We ran GGA-PBEsol on 2H-tungsten diselenide (remark: the highest of several in any direction) and found that its zone-center LO phonon frequency is 306 cm⁻¹.
We ran r²SCAN on B4 zinc oxide (remark: the highest of several in any direction) and found that its zone-center LO phonon frequency is 569 cm⁻¹. Experimentally, ZnO (P63mc) has a zone-centre LO phonon of 574 cm⁻¹ (wurtzite, A1 (E parallel to c)).
When rutile manganese(II) fluoride [P4$_2$/mnm] is calculated with r²SCAN+U (remark: the highest of several in any direction; with HSE06's ε∞), the zone-center LO phonon frequency is 495 cm⁻¹.
When orthorhombic tantalum(V) nitride is calculated with r²SCAN+D4 (remark: the highest of several in any direction), the zone-center LO phonon frequency is 961 cm⁻¹.